DFT results

Crystal  Symmetry  System  Theory  Remark  Result
adsorbate-free Cu(111) surface  -  ordered monolayer of the phosphonic acid C6H7O3P (R-PO(OH)2 → RPO3* + H2, R = phenyl)  rev-vdW-DF2  not checked against measurements; a small difference, which magnifies errors; at one density or more, includes a rearrangement of the surface; at one density or more, without spin, though the layer may be magnetic  ΔE_rxn per additional molecule for a coverage change from 4.55 to 5.21 nm⁻² (exothermic if negative) 6.0 eV
Ga2O3  C2/m  β-gallia-type structure, axes b < c < a, β = 104°, in compression along [100], other stresses relaxed  DFT (r2SCAN)  not checked against measurements  ideal compressive strength (first maximum of the true stress) 9.44 GPa; compressive engineering strain at peak stress 8.8 %; ideal strength to Young's modulus ratio 0.057
am-InGaZnO4  -  Zn atom (bonded to 4 O; 2.91 Å from the defect) at an O vacancy (charge +2; the missing O was bonded to 2 Ga and 1 Zn; nearest metals Zn at 1.8 Å, Ga at 2.2 Å, Ga at 2.3 Å, Zn at 2.9 Å and Zn at 3.4 Å)  DFT (r2SCAN)  not checked against measurements; a learned potential made the glass; without the cell's charged background, about 0.2 eV higher per unit of positive charge; with the core hole its sign may differ  initial-state Zn 1s core-level binding energy shift relative to the Zn average in the defect-free film -0.30 eV; initial-state chemical shift of the Zn 1s XPS binding energy from the same atom's defect-free value -0.26 eV
gas-phase abstraction Ru(EtCp)2 + H → Ru(cyclo[C(CHCH3)CHCHCHCH])(EtCp) + H2  -  -  transition-state theory with Eckart tunneling on PW6B95-D3(BJ)//ωB97X-D3(BJ)  not checked against measurements  log₁₀[k_∞(100 °C)/(cm³ molec⁻¹ s⁻¹)] -12.5; log₁₀[k_∞(200 °C)/(cm³ molec⁻¹ s⁻¹)] -12.1; log₁₀[k_∞(300 °C)/(cm³ molec⁻¹ s⁻¹)] -11.8; log₁₀[k_∞(400 °C)/(cm³ molec⁻¹ s⁻¹)] -11.6
anatase TiO2  -  Fe_Ti center, charge +1, spin 3/2, about D2d symmetry, nucleus: O with 1 Fe at 1.86 Å and 2 Ti at 2.01 to 2.02 Å, 1.86 Å from the atom with the most spin, mean of 4 alike  r²SCAN on HSE06 geometries  a lower, rearranged state exists  ¹⁷O quadrupolar coupling constant C_Q -5.62 MHz; Voronoi spin population of the atom 0.064 electrons
monoclinic HfO2  -  Ni_i center, charge +2, atom: O with 1 Ni at 1.85 Å and 3 Hf at 2.14 to 2.20 Å, 1.9 Å from the defect  r²SCAN ΔSCF  such values missed their lab check  ΔE_B(O 1s) relative to the same site in the perfect lattice 1.19 eV; O 1s XPS chemical shift vs. the mean of all oxygen sites in the defect-free crystal 0.95 eV; O 1s BE shift due to initial-state effects, relative to the same lattice site in the pristine bulk 1.35 eV; final-state relaxation contribution to the O 1s BE shift from the perfect-lattice value at the same site -0.16 eV
gas-phase protolysis Cu(hfac)(vtms) + HCl → Cu(vtms)Cl + Hhfac  -  Hhfac: hexafluoroacetylacetone (enol), hfac: hexafluoroacetylacetonate, vtms: vinyltrimethylsilane, SiC5H12  PW6B95-D3(BJ)//ωB97X-D3(BJ)  the same calculation in ωB97M-V missed its lab check on activation energies; the saddle lies below the separated products  enthalpic barrier at 298 K from infinitely separated reactants along the singlet reaction path 0.2 kJ/mol
exit-channel complex of the gas-phase TiCl4 + SiH3 → TiCl3 + SiH3Cl abstraction  -  spin multiplicity 2  r²SCAN-D4//ωB97X-D3(BJ)  not checked against measurements  enthalpy minus the summed enthalpies of the isolated reactants, all at 298 K -74.7 kJ/mol
gaseous CrOCl2  -  name: dichlorooxochromium  CCSD(T)//ωB97X-D3(BJ)  not checked against measurements  vertical IP 10.79 eV; electron affinity at the fixed neutral geometry 2.27 eV; adiabatic electron affinity 2.77 eV; VDE (anion) 3.27 eV
amorphous SiO2 on rutile SnO2(101)  -  O atom (bonded to 1 Si at 1.69 Å and 2 Sn at 2.05 to 2.08 Å; 0.7 Å into the rutile SnO2 from the interface) in a stack  PBEsol ΔSCF on HSE06 geometries  atoms' shifts narrowly missed their lab check; one small model of the interface  core-level O 1s binding-energy shift (relative to the mean line inside the rutile SnO2) 0.99 eV; initial-state part of the O 1s shift (relative to the mean line inside the rutile SnO2) 0.41 eV; final-state (screening) part of the O 1s shift (relative to the mean line inside the rutile SnO2) 0.58 eV
single N-for-O substitution in an amorphous oxide with cation composition In:Ga:Zn = 1:4:1  -  O site originally coordinated by Ga (1.91 Å), Zn (1.92 Å) and In (2.44 Å)  DFT (r2SCAN)  a learned potential made the glass; not checked against measurements, and a related check on crystals missed; a single hole may be bound too weakly; one site in one model  correlation energy U including structural relaxation 0.26 eV
regular near-interface Si-Si bond in SiO2/Si(001) after O addition (model 3)  -  1.6 Å deep in Si, measured from interface 1  HISS  one site in one model; shallow levels aren't counted  defect charge stable across the Si bandgap 0.00 e
gaseous VOCl⁺  -  doublet, cation of: chlorooxovanadium  ωB97X-D3(BJ)  -  harmonic wavenumber of normal mode 1 of 3 in order of increasing frequency 216 cm⁻¹; harmonic wavenumber of normal mode 2 of 3 in order of increasing frequency 536 cm⁻¹; harmonic wavenumber of normal mode 3 of 3 in order of increasing frequency 1222 cm⁻¹
amorphous SiBCN with 8% H (modelled as Si28B24N54C8H10)  -  reaction B-N + H2 → B-H + H-N of one molecule with one B-N bond, at one 1.46 Å bond picked for a low transition state, with the attacked B bonded to 1 N and 2 C, and the leaving N to 1 B and 2 Si at angles of 98° and 130° to the bond  PBE0-D3(BJ) on r²SCAN+rVV10 geometries  barely checked against measurements; the glass is a bond-switching model; this glass's gap and easiest reactions may be those of defects; probably about 0.2 eV too low, to judge by coupled cluster on molecules; the attacked bond doesn't fully break  barrier height ΔE‡ relative to the infinitely separated molecule and glass 0.85 eV; activation energy relative to the molecule's lowest-energy state next to the bond 1.03 eV
interstitial hydrogen near the interfaces of Si3N4 with the two polar faces of GaN  -  5.4 Å into the GaN from interface 2, the N face, (000-1), of GaN against Si3N4, bonded to 1 Ga + 1 N at charge +1, bonded to 3 Ga at charge -1, Fermi level at the VBM of GaN, against H2 molecules  hybrid DFT (HSE06)  one site in one model; not checked against measurements  ΔE_f, charge state +1 -0.68 eV; ΔE_f, charge state -1 4.86 eV
regular Si–O bond near the interface between amorphous InGaZnO4 and amorphous SiO2 on top of it  -  0.1 Å into the amorphous InGaZnO4 from interface 2, total charge 0, reaction: Si-O + H2 → Si-H + H-O  RPBE  one path at one site in one model; an end point may not be fully relaxed; the path dips below its start; not checked against measurements  initial-state energy relative to the isolated neutral site and gas-phase H2 0.67 eV
TiN  Fm-3m, No. 225  Pt diffusion by exchange with a vacancy, substitutional on the N site, paired with V_N  DFT (r2SCAN)  not checked against measurements  solute–vacancy binding enthalpy at 0 K (positive when the pair is bound) 0.05 eV
c-BN  -  Ni_i center, neutral charge state  PBEsol (partly with r²SCAN force constants) + T-matrix and Boltzmann transport  the same calculation in r2SCAN missed its lab check; rough, as a distortion around the defect is nearly unstable  concentration of defects at which the phonon thermal conductivity at 300 K falls by 10% 1.8e+18 per cm³; concentration of defects at which the phonon thermal conductivity at 300 K falls by 50% 2.4e+19 per cm³
baddeleyite (ZrO2)  -  As_Zr center, charge 0, spin 1/2, about C1 symmetry, nucleus: Zr with 7 O at 2.04 to 2.27 Å, 3.68 Å from the atom with the most spin  DD-PBE0 on HSE06 geometries  this charge is never the stable one; the isotropic part lacks core polarization  ⁹¹Zr anisotropic hyperfine coupling constant b (A∥ = a + 2b) -1.74 MHz
I abstraction from adsorbed cyclo[CH(SiI2)CHCHCHCH] giving adsorbed cyclo[CH(SiI)CHCHCHCH] and adsorbed I on Ru/Si-terminated CsCl-type RuSi(110)  -  -  rev-vdW-DF2  not checked against measurements  reaction energy E_rxn, non-interacting separate adsorbates -0.35 eV
B–Re pair (neutral atoms, isolated)  -  lowest-energy electronic state found  scalar-relativistic r²SCAN  -  highest occupied molecular orbital (HOMO) energy at r = 0.5 Å -3.80 eV; highest occupied molecular orbital (HOMO) energy at r = 0.6 Å -3.34 eV; highest occupied molecular orbital (HOMO) energy at r = 0.7 Å -3.13 eV; highest occupied molecular orbital (HOMO) energy at r = 0.8 Å -3.06 eV; highest occupied molecular orbital (HOMO) energy at r = 0.9 Å -3.98 eV; highest occupied molecular orbital (HOMO) energy at r = 1 Å -3.77 eV
the gas-phase protolysis TiF4 + HN(CH3)2 → Ti(N(CH3)2)F3 + HF  -  -  CCSD(T)//ωB97X-D3(BJ)  the same calculation in ωB97M-V missed its lab check on activation energies; the saddle lies below the separated products; its basis overbinds saddles with such heavy atoms, so the barrier is probably too low  enthalpic barrier at 298 K from infinitely separated reactants along the singlet reaction path 48.0 kJ/mol
reaction Mo(N(CH3)2)(NH2)* → Mo(N(CH3)2)* + NH2* on Mo/N-terminated β-Mo2N(001)  -  -  rev-vdW-DF2  -  Mo-N bond length in the transition state (breaking bond) 2.89 Å; magnitude of the imaginary frequency at the transition state in the rigid-slab approximation 118 cm⁻¹; q_Bader(ads) at the TS -0.64 e; zero-point energy correction to the forward activation energy -0.03 eV
reaction [TeOF3(OH)2]⁻(aq) ⇌ [TeO2F3(OH)]²⁻(aq) + H⁺(aq)  -  -  r²SCAN-D4/SMD//B3LYP-D4 with no outer waters and a literature proton hydration energy  the same calculation in ωB97M-V/SMD missed its lab check; the method's mean absolute error on like measurements is 4.0 log units  acid dissociation constant (pKa) at 25 °C 9.9
Al2La  Fd-3m, No. 227  V_Al-V_La divacancy  RPBE  not checked against measurements  pair binding energy for Al vacancy and La vacancy (isolated defects minus complex) 0.24 eV
bare InP(110) surface  -  surface In atom (bonded to 3 P, and to C of the adsorbate; 0.1 Å below the adsorbate-free surface's top heavy atom) beside reacted GaMe3 (split into C2H6Ga (on P) and CH3 (on In)), surface coverage 0.68 nm⁻²  r²SCAN ΔSCF on r²SCAN+rVV10 geometries  its lab check passed, but had no case like this; other products may be lower  In 3d5/2 binding energy shift relative to the substrate peak -0.39 eV; In 3d5/2 initial-state shift vs. the substrate line -0.67 eV; In 3d5/2 XPS shift due to final-state effects, measured from the substrate's own peak 0.28 eV
the (312) twin boundary in θ-CuAl2  -  -  DFT (r2SCAN)  not checked against measurements  GB energy 0.326 J/m2; grain boundary excess volume per unit area -0.02 Å
amorphous Al2O3 with 7.2 OH per nm², carrying the product of Mo(C6H6)2 → Mo(C6H6)* + C6H6  -  reaction Mo(C6H6)* + H2 → MoH(C6H6·H)*, 1.11 nm² cell, gas at 10 Pa  transition-state theory on HSE06-D3(BJ)//r²SCAN+rVV10  not checked against measurements; a lower path may exist; one patch of a glass that a learned potential made; the precursor's own reaction is doubtful; the product can fall back, so it assumes a further step that takes 1 s; the slab has a lower form; with estimated vibrations  log10 of the site-normalized net reaction rate in s⁻¹ at 150 °C, with competing channels neglected -13.1; log10 of the site-normalized net reaction rate in s⁻¹ at 250 °C, with competing channels neglected -12.7; log10 of the site-normalized net reaction rate in s⁻¹ at 350 °C, with competing channels neglected -12.5; log10 of the site-normalized net reaction rate in s⁻¹ at 450 °C, with competing channels neglected -12.3
gaseous ZnMe2(PMe3)  -  name: dimethyl(trimethylphosphine)zinc  PBE0-D3(BJ)//ωB97X-D3(BJ)  not checked against measurements  vertical IP 7.95 eV; first adiabatic ionization energy 7.02 eV
Heusler LiRhGa2  -  geometry optimized at the r²SCAN level  LAK + Boltzmann transport with a constant mean free path  the same calculation in r2SCAN missed its lab check  1/(e·abs(mean R_H)) at 295 K 9.70 ×10²² cm⁻³; ratio of Hall mobility to mean free path (in nm) at 295 K 0.780 cm2/V·s
amorphous SiO2 with 4.1 OH per nm², carrying the product of O-H* + Mo(C6H6)2 → O-Mo(C6H6)(C6H6·H)*  -  reaction Mo(C6H6)(C6H6·H)* + H2 → Mo(C6H6·H)(H2)* + C6H6 (with further changes of bonds, with the co-reactant's H-H bond parted), cell footprint 1.45 nm²  optB88-vdW//r²SCAN+rVV10  not checked against measurements; one patch of a glass that a learned potential made; other bonds change too; the precursor's own reaction is doubtful; the slab has a lower form  overall reaction energy, separated reactants to separated products 1.32 eV
reaction Ir(cyclo[CCH2CH2CHCHCH2CH2CH])(MeCp)* → Ir(MeCp)* + cyclo[CCH2CH2CHCHCH2CH2CH]* on Ir(211)  -  -  harmonic transition-state theory on rev-vdW-DF2  this method missed its lab check on barriers  decadic logarithm of the forward rate coefficient in s⁻¹ at 200 °C 12.3; decadic logarithm of the forward rate coefficient in s⁻¹ at 300 °C 12.4; decadic logarithm of the forward rate coefficient in s⁻¹ at 400 °C 12.4; log₁₀(k_−1/s⁻¹), reverse step, per site with θ = 1 for each reacting adsorbate, T = 300 °C 8.0